Relaxed structures from a DFT study of Mg on Al's site at the perfect basal screw dislocation in AlN (P63mc)

They can include metastable forms and reference structures, such as a clean host or a free molecule. Learned potentials proposed many of the starting structures, and made any amorphous part.

The defect in the dipole's cell (Al287MgN288, net moment 1 μB), relaxed in r2SCAN:
576
Lattice="16.2484 -14.9327 1.5532 16.1962 14.9327 -1.5536 0 0 12.4276" pbc="T T T"
N 22.726 7.186 -0.658
Al 10.131 7.763 -0.599
Al 22.746 5.278 -0.542
Al 20.936 7.77 -0.473
N 20.937 9.67 -0.454
Al 11.932 10.243 -0.456
N 20.945 4.706 -0.357
Al 11.944 5.284 -0.384
N 11.928 7.181 -0.438
N 17.328 7.182 -0.362
Al 15.534 7.768 -0.358
N 15.534 9.663 -0.363
Al 17.329 10.253 -0.357
N 15.541 4.691 -0.274
Al 17.335 5.286 -0.282
N 17.324 12.15 -0.291
Al 15.533 12.737 -0.271
N 11.928 2.192 -0.158
Al 20.958 2.81 -0.198
N 17.322 2.2 -0.104
Al 15.534 2.793 -0.122
N 15.56 -0.294 0.127
Al 17.347 0.303 0.107
N 20.956 -0.298 0.196
Al 11.959 0.29 0.164
Al 22.724 0.334 0.248
N 25.556 2.053 0.237
N 3.775 2.199 0.178
Al 29.074 2.794 0.152
N 17.352 -2.782 0.295
Al 15.56 -2.192 0.27
N 11.965 -2.794 0.359
Al 20.956 -2.196 0.391
N 10.2 -0.308 0.354
Al 10.177 -2.194 0.504
Al 7.443 2.788 0.515
N 10.168 -5.263 0.62
Al 22.756 -4.677 0.627
N 22.747 -2.778 0.599
N 7.44 4.684 0.579
Al 25.436 5.296 0.602
N 26.383 -5.268 0.927
Al 6.538 -4.678 0.936
N 9.214 7.173 0.938
Al 23.645 7.748 0.88
N 6.524 -2.775 0.961
Al 26.392 -2.203 1.033
N 23.678 4.792 0.996
Al 9.225 5.272 0.952
N 20.024 7.186 1.099
Al 12.837 7.767 1.122
N 12.838 9.662 1.105
Al 20.026 10.254 1.115
N 28.179 -2.791 1.186
Al 4.734 -2.201 1.171
N 26.41 -0.29 1.177
N 9.178 2.188 1.238
N 12.848 4.69 1.197
Al 20.03 5.289 1.195
N 14.631 7.179 1.196
Al 18.231 7.77 1.182
N 18.23 9.667 1.188
Al 14.633 10.25 1.19
Al 6.482 0.322 1.302
Mg 23.66 2.749 1.303
N 18.235 4.697 1.278
Al 14.64 5.282 1.262
N 14.63 12.146 1.266
Al 18.227 12.739 1.27
N 4.721 -0.303 1.369
N 31.779 -0.297 1.424
Al 28.183 0.289 1.373
N 14.627 2.198 1.447
N 20.014 2.203 1.395
Al 12.84 2.794 1.381
Al 18.228 2.797 1.423
Al 1.121 0.299 1.452
N 14.659 -12.74 1.656
Al 18.244 -12.137 1.69
N 12.875 -0.3 1.732
N 18.253 -0.294 1.684
Al 14.654 0.297 1.661
Al 20.041 0.31 1.706
N 28.152 2.19 1.69
N 18.257 -10.238 1.834
Al 14.669 -9.65 1.841
N 14.661 -2.787 1.839
Al 18.255 -2.192 1.841
Al 4.683 2.805 1.773
N 12.877 -10.247 1.901
Al 20.049 -9.642 1.924
N 14.659 -7.756 1.91
Al 18.254 -7.164 1.928
N 18.256 -5.27 1.921
Al 14.661 -4.681 1.916
N 20.043 -2.793 1.938
Al 12.869 -2.195 1.885
Al 9.223 0.273 1.9
N 6.437 2.176 1.934
Al 26.399 2.826 1.891
N 20.049 -7.749 2.015
Al 12.865 -7.165 1.981
N 12.868 -5.274 1.997
Al 20.051 -4.685 1.994
N 23.707 -0.273 1.971
N 9.239 -2.779 2.102
N 26.388 4.69 2.097
Al 6.506 5.269 2.121
N 9.26 -7.739 2.161
Al 23.669 -7.17 2.235
N 23.676 -5.267 2.204
Al 9.248 -4.682 2.193
Al 23.666 -2.175 2.163
N 7.457 -5.27 2.464
Al 25.466 -4.676 2.463
N 25.456 -2.767 2.546
Al 7.456 -2.191 2.503
Al 22.728 5.291 2.547
N 22.717 7.194 2.472
Al 10.13 7.764 2.506
N 10.157 4.684 2.553
Al 20.928 7.774 2.637
N 3.821 -2.782 2.724
N 7.502 -0.295 2.71
Al 11.943 5.284 2.722
N 11.927 7.181 2.667
N 17.327 7.182 2.744
Al 15.533 7.768 2.748
N 15.534 9.664 2.742
N 20.934 9.672 2.653
Al 11.931 10.246 2.651
Al 17.329 10.254 2.749
Al 29.087 -2.197 2.769
Al 25.42 0.287 2.751
Al 10.153 2.797 2.779
N 15.538 4.691 2.832
N 20.929 4.705 2.754
Al 17.331 5.286 2.822
N 17.324 12.151 2.815
Al 15.532 12.738 2.835
N 29.089 -0.299 2.915
N 22.549 2.111 2.948
N 11.928 2.192 2.948
N 2.026 -0.295 2.98
Al 3.809 0.307 2.97
Al 30.873 0.293 2.994
N 17.317 2.2 3
Al 15.53 2.793 2.983
Al 20.869 2.801 2.952
N 17.344 -12.736 3.219
Al 15.558 -12.141 3.227
N 15.557 -0.295 3.233
Al 17.344 0.301 3.212
N 20.912 -0.334 3.313
Al 11.959 0.29 3.27
N 3.775 2.199 3.284
Al 29.065 2.797 3.269
N 15.565 -10.245 3.38
Al 17.357 -9.648 3.395
N 17.352 -2.785 3.401
Al 15.56 -2.192 3.376
Al 22.668 0.304 3.408
N 25.368 2.203 3.368
N 20.957 -10.23 3.477
Al 11.976 -9.641 3.483
N 11.96 -7.75 3.543
N 17.353 -7.754 3.473
Al 15.559 -7.164 3.465
N 15.561 -5.27 3.47
Al 17.355 -4.68 3.466
N 11.965 -2.795 3.466
Al 20.941 -2.214 3.5
N 10.2 -0.308 3.461
Al 20.959 -7.167 3.586
N 20.963 -5.269 3.568
Al 11.963 -4.686 3.559
Al 10.178 -2.194 3.61
Al 7.444 2.788 3.622
Al 10.162 -7.161 3.705
N 10.167 -5.265 3.733
Al 22.756 -4.673 3.732
N 22.743 -2.773 3.705
N 7.441 4.684 3.685
Al 25.432 5.274 3.703
N 22.752 -7.763 3.762
N 26.382 -5.268 4.031
Al 6.536 -4.677 4.039
N 9.214 7.172 4.044
Al 23.64 7.773 3.989
N 6.524 -2.775 4.067
Al 26.391 -2.188 4.148
N 23.655 4.68 4.102
Al 9.225 5.272 4.059
Al 23.608 2.776 4.246
N 20.019 7.19 4.209
Al 12.837 7.766 4.228
N 12.838 9.66 4.21
Al 20.026 10.254 4.223
N 28.179 -2.792 4.293
Al 4.733 -2.201 4.277
N 26.408 -0.298 4.288
N 9.179 2.188 4.345
N 12.848 4.689 4.303
Al 20.02 5.296 4.302
N 14.631 7.179 4.302
Al 18.226 7.772 4.29
N 18.23 9.668 4.295
Al 14.633 10.25 4.296
Al 6.483 0.322 4.408
N 18.226 4.699 4.387
Al 14.639 5.282 4.369
N 14.631 12.146 4.372
Al 18.228 12.738 4.376
N 4.721 -0.303 4.476
N 31.778 -0.296 4.529
Al 28.172 0.291 4.484
N 19.955 2.193 4.533
Al 12.839 2.794 4.488
Al 18.195 2.799 4.543
Al 1.121 0.299 4.558
N 14.626 2.198 4.554
N 14.651 -12.739 4.761
Al 18.243 -12.136 4.796
N 12.873 -0.3 4.839
N 18.234 -0.301 4.798
Al 14.652 0.297 4.768
Al 20.013 0.303 4.815
N 28.138 2.193 4.796
N 18.257 -10.238 4.941
Al 14.668 -9.65 4.949
N 14.66 -2.787 4.946
Al 4.684 2.805 4.88
N 12.876 -10.244 5.009
Al 20.049 -9.642 5.031
N 14.66 -7.756 5.018
Al 18.253 -7.164 5.036
N 18.254 -5.271 5.029
Al 14.661 -4.681 5.023
Al 12.868 -2.196 4.992
Al 18.248 -2.197 4.95
Al 9.223 0.273 5.006
N 6.437 2.176 5.041
Al 26.361 2.803 4.959
N 20.048 -7.749 5.122
Al 12.866 -7.164 5.09
N 12.868 -5.273 5.106
Al 20.05 -4.686 5.106
N 20.038 -2.794 5.055
N 23.712 -0.296 5.084
N 9.239 -2.775 5.209
N 26.377 4.685 5.203
Al 6.506 5.268 5.228
N 9.238 -7.759 5.271
Al 23.668 -7.171 5.341
N 23.674 -5.268 5.309
Al 9.249 -4.675 5.301
Al 23.67 -2.189 5.275
N 7.457 -5.258 5.573
Al 25.467 -4.68 5.57
Al 7.456 -2.19 5.609
N 22.725 7.176 5.568
Al 10.131 7.761 5.612
N 25.457 -2.779 5.655
N 10.157 4.684 5.66
Al 22.722 5.276 5.66
Al 20.932 7.771 5.743
N 3.822 -2.782 5.832
N 7.502 -0.294 5.817
Al 11.944 5.283 5.83
N 11.928 7.179 5.774
N 15.534 9.663 5.849
N 20.938 9.669 5.76
Al 11.933 10.241 5.757
Al 29.087 -2.198 5.874
Al 25.433 0.273 5.857
N 22.641 2.175 5.915
Al 10.153 2.797 5.886
N 15.536 4.692 5.94
N 20.927 4.704 5.856
Al 17.328 5.288 5.932
N 17.326 7.184 5.853
Al 15.532 7.768 5.855
Al 17.329 10.254 5.857
N 17.326 12.15 5.922
Al 15.534 12.737 5.941
N 29.093 -0.301 6.018
Al 20.888 2.802 6.026
N 2.027 -0.295 6.086
Al 3.809 0.308 6.077
Al 30.874 0.294 6.099
N 11.928 2.193 6.056
N 17.303 2.199 6.119
Al 15.522 2.794 6.095
N 17.342 -12.735 6.324
Al 15.556 -12.141 6.333
N 15.552 -0.296 6.343
Al 17.335 0.301 6.324
N 20.934 -0.307 6.415
Al 11.959 0.291 6.377
N 3.776 2.199 6.39
Al 29.058 2.793 6.367
N 15.565 -10.245 6.486
Al 17.356 -9.648 6.502
N 17.348 -2.785 6.512
Al 15.556 -2.193 6.485
Al 22.695 0.325 6.498
N 25.391 2.189 6.5
N 20.957 -10.23 6.584
Al 11.966 -9.648 6.59
N 11.955 -7.753 6.648
N 17.353 -7.754 6.581
Al 15.559 -7.164 6.573
N 15.56 -5.271 6.578
Al 17.354 -4.68 6.575
N 11.964 -2.796 6.574
Al 20.949 -2.202 6.606
N 10.2 -0.306 6.568
Al 20.958 -7.169 6.694
N 20.962 -5.272 6.676
Al 11.961 -4.688 6.666
Al 10.177 -2.192 6.718
Al 7.444 2.788 6.729
Al 10.157 -7.168 6.809
N 10.165 -5.27 6.837
Al 22.755 -4.677 6.839
N 22.742 -2.779 6.814
N 7.44 4.685 6.793
Al 25.444 5.275 6.81
N 22.752 -7.765 6.868
N 26.384 -5.273 7.138
Al 6.536 -4.67 7.148
Al 23.643 7.767 7.092
N 6.523 -2.771 7.176
N 23.664 4.691 7.202
Al 9.226 5.271 7.166
N 9.215 7.171 7.151
Al 26.395 -2.199 7.251
Al 23.655 2.795 7.302
N 20.022 7.188 7.314
Al 12.838 7.764 7.335
N 12.841 9.657 7.317
Al 20.027 10.253 7.33
N 28.183 -2.798 7.399
Al 4.732 -2.199 7.385
N 26.42 -0.311 7.391
N 12.848 4.69 7.412
Al 20.021 5.294 7.408
N 14.632 7.179 7.41
Al 18.228 7.772 7.398
N 18.231 9.667 7.402
Al 14.635 10.248 7.403
Al 6.482 0.323 7.515
N 9.178 2.189 7.452
N 18.23 4.698 7.493
Al 14.64 5.282 7.478
N 14.636 12.143 7.478
Al 18.228 12.738 7.483
N 4.72 -0.301 7.583
N 31.782 -0.297 7.633
Al 28.181 0.285 7.588
N 19.987 2.199 7.621
Al 12.838 2.794 7.597
Al 18.211 2.798 7.644
Al 1.123 0.299 7.664
N 14.624 2.198 7.667
N 14.65 -12.738 7.866
Al 18.244 -12.136 7.902
N 12.872 -0.301 7.948
N 18.244 -0.296 7.902
Al 14.65 0.297 7.878
Al 20.025 0.309 7.92
N 28.153 2.186 7.905
N 18.257 -10.238 8.047
Al 4.684 2.805 7.987
N 12.873 -10.246 8.114
Al 14.665 -9.651 8.055
Al 20.049 -9.643 8.137
N 14.658 -7.756 8.125
Al 18.254 -7.163 8.143
N 18.256 -5.269 8.137
Al 14.659 -4.682 8.131
N 14.659 -2.787 8.055
Al 12.867 -2.197 8.1
Al 18.251 -2.194 8.056
Al 9.223 0.274 8.114
N 6.437 2.176 8.148
Al 26.38 2.798 8.06
N 20.048 -7.75 8.229
Al 12.863 -7.166 8.195
N 12.867 -5.274 8.212
Al 20.051 -4.682 8.212
N 20.041 -2.787 8.16
N 23.72 -0.296 8.18
N 9.239 -2.777 8.316
N 26.383 4.681 8.312
Al 6.505 5.269 8.335
N 9.242 -7.758 8.38
Al 23.668 -7.174 8.447
N 23.675 -5.273 8.414
Al 9.249 -4.678 8.406
Al 23.672 -2.192 8.377
N 7.456 -5.263 8.676
Al 25.467 -4.686 8.674
Al 7.456 -2.188 8.717
N 22.728 7.178 8.671
Al 10.132 7.761 8.72
N 25.458 -2.786 8.759
N 10.157 4.685 8.768
Al 22.728 5.279 8.765
Al 20.934 7.77 8.85
N 3.822 -2.783 8.939
N 7.502 -0.293 8.924
Al 25.445 0.267 8.944
Al 11.944 5.283 8.938
N 11.929 7.18 8.882
N 20.939 9.668 8.867
Al 11.936 10.238 8.863
Al 29.094 -2.204 8.978
N 22.663 2.18 8.958
Al 10.153 2.798 8.994
N 15.541 4.691 9.048
N 20.933 4.707 8.96
Al 17.333 5.286 9.04
N 17.328 7.182 8.96
Al 15.534 7.767 8.963
N 15.535 9.663 8.957
Al 17.33 10.253 8.964
N 17.326 12.15 9.029
Al 15.534 12.736 9.049
N 29.104 -0.308 9.121
Al 20.908 2.809 9.12
N 2.026 -0.295 9.194
Al 3.809 0.308 9.184
Al 30.882 0.292 9.203
N 11.927 2.193 9.164
N 17.32 2.201 9.225
Al 15.532 2.793 9.202
N 17.346 -12.736 9.429
Al 15.561 -12.141 9.435
N 15.558 -0.294 9.449
Al 17.344 0.303 9.431
N 20.946 -0.302 9.519
Al 11.958 0.291 9.485
N 3.775 2.199 9.498
Al 29.082 2.792 9.462
N 15.565 -10.244 9.592
Al 17.356 -9.648 9.608
N 17.351 -2.782 9.618
Al 15.559 -2.192 9.592
Al 22.706 0.332 9.594
N 25.407 2.182 9.604
N 20.957 -10.23 9.691
Al 11.97 -9.648 9.696
N 17.353 -7.753 9.687
Al 15.559 -7.164 9.679
N 15.561 -5.27 9.685
Al 17.355 -4.678 9.682
N 11.964 -2.797 9.681
Al 20.953 -2.199 9.711
N 10.2 -0.307 9.675
N 11.956 -7.754 9.755
Al 20.958 -7.169 9.8
N 20.962 -5.272 9.782
Al 11.961 -4.689 9.773
Al 10.177 -2.192 9.825
Al 7.443 2.788 9.836
Al 10.159 -7.168 9.918
N 10.165 -5.27 9.944
Al 22.754 -4.682 9.942
N 22.742 -2.786 9.914
N 7.441 4.685 9.9
Al 25.445 5.271 9.919
N 22.753 -7.763 9.976
N 26.385 -5.272 10.246
Al 23.645 7.768 10.199
Al 6.537 -4.672 10.255
N 6.524 -2.772 10.282
Al 26.403 -2.214 10.345
N 23.667 4.693 10.3
Al 9.225 5.273 10.273
N 9.215 7.174 10.259
Al 23.656 2.798 10.381
N 20.024 7.187 10.42
Al 12.838 7.765 10.443
N 12.839 9.659 10.427
Al 20.028 10.253 10.437
N 28.19 -2.803 10.505
Al 4.733 -2.2 10.492
N 26.438 -0.329 10.475
N 12.849 4.69 10.518
Al 20.032 5.292 10.519
N 14.632 7.179 10.517
Al 18.23 7.77 10.504
N 18.231 9.667 10.509
Al 14.634 10.248 10.511
Al 6.482 0.323 10.622
N 9.178 2.188 10.559
N 18.238 4.698 10.601
Al 14.641 5.282 10.585
N 14.633 12.144 10.587
Al 18.228 12.738 10.591
N 4.72 -0.302 10.69
N 31.781 -0.298 10.744
Al 28.197 0.276 10.686
N 20.015 2.205 10.725
Al 12.841 2.794 10.703
Al 1.123 0.299 10.773
N 14.628 2.198 10.771
Al 18.229 2.8 10.752
N 14.666 -12.741 10.969
Al 18.244 -12.137 11.009
N 18.254 -0.292 11.007
Al 14.653 0.298 10.984
Al 20.039 0.315 11.027
N 28.195 2.176 10.997
N 12.874 -0.3 11.054
Al 4.683 2.805 11.094
Al 26.442 2.779 11.115
N 12.876 -10.247 11.221
N 18.257 -10.238 11.154
Al 14.668 -9.651 11.162
Al 20.048 -9.643 11.244
N 14.659 -7.756 11.231
Al 18.254 -7.162 11.249
N 18.258 -5.268 11.243
Al 14.66 -4.681 11.237
N 14.66 -2.787 11.161
Al 12.868 -2.196 11.206
Al 18.255 -2.191 11.163
Al 9.223 0.273 11.221
N 20.048 -7.75 11.336
Al 12.865 -7.167 11.302
N 12.868 -5.275 11.319
Al 20.053 -4.68 11.318
N 20.047 -2.784 11.265
N 23.73 -0.33 11.27
N 6.437 2.176 11.255
N 9.239 -2.775 11.422
N 26.378 4.656 11.423
Al 6.506 5.269 11.442
N 9.246 -7.761 11.488
N 23.676 -5.266 11.523
Al 9.25 -4.675 11.512
Al 23.67 -2.212 11.478
Al 23.668 -7.171 11.555
N 7.459 -5.262 11.781
Al 25.471 -4.684 11.783
Al 7.456 -2.19 11.824
N 25.465 -2.779 11.865
N 10.157 4.685 11.874
N 3.822 -2.783 12.045
N 7.502 -0.294 12.031
Al 25.442 0.197 11.997
N 22.721 2.15 12.011
Al 29.091 -2.203 12.087
Al 10.153 2.798 12.1
N 29.095 -0.306 12.236
N 2.026 -0.296 12.302
Al 3.809 0.308 12.292
Al 30.877 0.292 12.314
N 17.346 -12.736 12.539
Al 15.56 -12.143 12.546
N 15.566 -10.246 12.7
Al 17.357 -9.648 12.715
N 20.957 -10.229 12.798
Al 11.969 -9.652 12.805
N 17.353 -7.754 12.794
Al 15.56 -7.164 12.786
N 15.562 -5.27 12.791
Al 17.355 -4.677 12.788
N 11.957 -7.758 12.862
Al 20.959 -7.168 12.907
N 20.965 -5.272 12.887
Al 11.963 -4.685 12.879
Al 10.163 -7.158 13.022
N 22.753 -7.763 13.083
